Computed values

* NaLiReBr6 (P-31c, #163): r2SCAN+rVV10 hole mass (in the ab plane) 4.8 m_e, hole mass (along c) 6.6 m_e
* SmErS2Br2 (Pmm2, #25): r2SCAN+rVV10 hole mass (along b) 0.21 m_e, hole mass (along a) 1.1 m_e
* K2PmDyS4 (P2/m): r2SCAN+rVV10 hole mass (along b) 0.64 m_e, hole mass (along a) 0.64 m_e, hole mass (normal to the ab plane) 3.4 m_e
* C11H12N4S2 (P-1, #2): r2SCAN+rVV10 hole mass (at 16° from b) 1.4 m_e, hole mass (at 21° from [10−1]) 4.3 m_e, hole mass (at 8° from [1−11]) 15 m_e
* CrGeIrO6 (P42nm, #102): r2SCAN+U hole mass (in the ab plane) 0.92 m_e, hole mass (along c) 6.9 m_e
* Bi2TeSI2 (Pm, #6): r2SCAN+rVV10 hole mass (along b) 0.95 m_e, hole mass (at 17° from the normal to the bc plane) 1.6 m_e, hole mass (at 17° from c) 3.2 m_e
* CsPbScCl6 (P312): r2SCAN+rVV10 hole mass (in the ab plane) 12 m_e, hole mass (along c) 33 m_e
* PdF5 (C2/c): r2SCAN+rVV10 hole mass (at 10° from a) 5.3 m_e, hole mass (at 10° from the normal to the ab plane) 7.5 m_e, hole mass (along b) 8.2 m_e